Computed values

Ru2ZnGa (I4/mmm) by AM05 (remark: doubtful: it includes the strain energy of another functional's geometry) -> ΔEf 0.02 eV per atom
orthorhombic W1 Zr3 (Immm) by PET-OMat-S (machine-learned potential) -> ΔEf 0.10 eV per atom